According to r2SCAN+rVV10//rev-vdW-DF2, Al(CH3CH(CH2)CH3)F* → AlF* + CH3CH(CH2)CH3* on the Al/Ru-terminated RuAl(110) surface (remark: this method puts whole depositions too far uphill; the slab's lower magnetic state isn't used) has an energy change of the surface reaction, each species adsorbed on its own of -0.44 eV. According to r2SCAN on HSE06 geometries, Li(Ga) in beta-gallium oxide (charge 0, spin 1, on the Ga site with 4 O at a mean 1.84 Å, about C1 symmetry, nucleus: Ga with 6 O at 1.92 to 2.08 Å, 4.41 Å from the atom with the most spin) (remark: the isotropic part lacks core polarization; in a test radical the isotropic part was over 25% off the all-electron value) has an isotropic hf interaction constant a of ⁶⁹Ga of -28.7 MHz and an anisotropic part (A∥ − a_iso)/2 of the ⁶⁹Ga hyperfine interaction of 0.23 MHz. According to PBEsol ΔSCF on r2SCAN+rVV10 geometries, an Al atom (bonded to C and 2 Cl, and to O of the surface) of intact adsorbed AlMeCl2 on p(2×2)-O/Ir(111) (0.25 ML, fcc hollow) (coverage 0.98 × 10¹⁴ cm⁻²) (remark: its lab check passed, but had no case like this; its calibration, in a metal, may not carry over; at best metastable, as a reacted form is lower) has a BE(Al 2p3/2) relative to the Fermi edge with single-line experimental calibration of 73.28 eV. According to HSE06+rVV10 on r2SCAN+rVV10 geometries, Ca/1T-PtSe2 monolayer with one upper-face Se monovacancy (one Ca atom, no substrate) (adsorption from the upper side, 47 sheet atoms per supercell) has a highest occupied eigenvalue aligned to the electrostatic vacuum potential on the atom's side of -5.30 eV and an ε_LUMO relative to E_vac on the atom's side of -4.35 eV.